Calculated properties

At the MGGAC level, SnSi4O9 (C2) (at 6 GPa) (remark: doubtful) shows a hole mass (harmonic mean over directions) of 2.351 m_e. At the GGA-PBEsol level, trigonal SrTaAsO6 (P312) (remark: without LO-TO splitting) shows a top optical phonon of 748 cm⁻¹. At the GGA-PBEsol level, tetragonal CdSn4Se5 (I4/m) (+1.5% biaxial strain in the (001) plane, other dimensions held) shows a calculated band gap of 0.0 eV. According to GGA-PBEsol, BeHg3S4 (P-43m) (at 1 GPa) has a hole mass (harmonic mean over directions) of 0.863 m_e and a median energy of the optical transitions of 4.049 eV. According to r²SCAN, trigonal HgCd3S3Te (P3m1) has an energy of formation of -0.6 eV per atom. According to HSE06, K2NaNF6 (Fm-3m) has an energy of formation of -1.5 eV per atom. According to PBEsol+SOC, hexagonal CrNiGe (P63/mmc) (remark: not the ground state) has a density of states within about 0.2 eV of the Fermi level of 0.781 states/eV per atom, a largest spin moment on one atom of 1.730 μB and a largest orbital moment on one atom, in size of 0.014 μB. At the HSE12 level, rhombohedral W2Co3Cu (R-3m) (remark: without LO-TO splitting) shows a top optical phonon of 418 cm⁻¹.